periclase (MgO), (Li$_{\mathrm{Mg}}$–N$_{\mathrm{O}}$) defect complex, charge -1, spin 1/2, about C4v symmetry by PBEsol on HSE06 geometries → net spin on all the Li atoms 0.03 electrons, net spin on all the Mg atoms 0.04 electrons, net spin on all the N atoms 0.73 electrons, net spin on all the O atoms 0.20 electrons